Relaxed structures from a DFT study of the reaction W(CH3)6* → W(CH2)(CH3)5* + H* on Si-terminated tetragonal WSi2(112) precovered with 4.8 CH3 per nm²

They can include metastable forms and reference structures, such as a clean host or a free molecule. Learned potentials proposed many of the starting structures, and made any amorphous part.

A slab (C6H18Si60W24), relaxed in rev-vdW-DF2 with the first 48 atoms held:
108
Lattice="12.8777 0 0 -3.2607 9.6582 0 0 0 30" pbc="T T F"
Si 3.079 3.092 6
Si 9.518 3.092 6
Si -0.154 6.311 6
Si 6.285 6.311 6
Si 3.051 9.531 6
Si 9.49 9.531 6
Si 5.51 2.3 6.67
Si 11.949 2.3 6.67
Si 2.276 5.519 6.67
Si 8.715 5.519 6.67
Si -0.957 8.739 6.67
Si 5.482 8.739 6.67
W 1.479 1.485 7.321
W 7.918 1.485 7.321
W 4.685 4.705 7.321
W 11.124 4.705 7.321
W 1.451 7.924 7.321
W 7.89 7.924 7.321
Si 3.887 0.671 7.973
Si 10.326 0.671 7.973
Si 0.654 3.89 7.973
Si 7.093 3.89 7.973
Si 3.86 7.109 7.973
Si 10.299 7.109 7.973
Si 3.085 3.098 8.643
Si 9.524 3.098 8.643
Si -0.148 6.317 8.643
Si 6.29 6.317 8.643
Si 3.057 9.537 8.643
Si 9.496 9.537 8.643
W 5.493 2.283 9.294
W 11.932 2.283 9.294
W 2.26 5.503 9.294
W 8.699 5.503 9.294
W -0.973 8.722 9.294
W 5.465 8.722 9.294
Si 1.462 1.468 9.946
Si 7.901 1.468 9.946
Si 4.668 4.688 9.946
Si 11.107 4.688 9.946
Si 1.435 7.907 9.946
Si 7.874 7.907 9.946
Si 3.893 0.676 10.616
Si 10.332 0.676 10.616
Si 0.66 3.896 10.616
Si 7.099 3.896 10.616
Si 3.866 7.115 10.616
Si 10.304 7.115 10.616
W 3.085 3.1 11.258
W 9.525 3.1 11.259
W -0.147 6.319 11.259
W 6.291 6.32 11.258
W 3.058 9.539 11.259
W 9.497 9.539 11.259
Si 5.509 2.301 11.888
Si 11.948 2.302 11.888
Si 2.276 5.521 11.888
Si 8.715 5.52 11.887
Si -0.957 8.74 11.888
Si 5.481 8.74 11.888
Si 1.454 1.463 12.793
Si 7.893 1.462 12.795
Si 4.659 4.681 12.795
Si 11.098 4.682 12.795
Si 1.426 7.901 12.794
Si 7.866 7.902 12.792
W 3.906 0.691 13.139
W 10.345 0.691 13.139
W 0.673 3.91 13.139
W 7.112 3.91 13.139
W 3.879 7.129 13.139
W 10.317 7.13 13.139
Si 3.045 3.06 13.872
Si 9.484 3.06 13.871
Si -0.189 6.279 13.871
Si 6.252 6.28 13.87
Si 3.018 9.498 13.872
Si 9.457 9.499 13.871
Si 5.552 2.349 14.508
Si 11.992 2.348 14.51
Si 2.317 5.57 14.508
Si 8.756 5.57 14.508
Si -0.917 8.79 14.509
Si 5.527 8.784 14.509
C 5.545 2.346 16.411
C 11.982 2.34 16.413
C 2.306 5.563 16.412
C 8.751 5.565 16.412
C -0.925 8.785 16.413
C 5.524 8.772 16.412
H 2.088 0.137 16.778
H 8.535 0.122 16.782
H 4.821 1.625 16.819
H 11.256 1.62 16.817
H 0.111 2.086 16.781
H 6.553 2.093 16.777
H 11.734 3.35 16.78
H 5.296 3.356 16.776
H 1.581 4.841 16.816
H 8.02 4.85 16.819
H 3.314 5.312 16.782
H 9.758 5.306 16.777
H 2.054 6.571 16.778
H 8.509 6.577 16.776
H 4.802 8.049 16.817
H -1.65 8.064 16.819
H 0.082 8.53 16.78
H 6.533 8.52 16.775
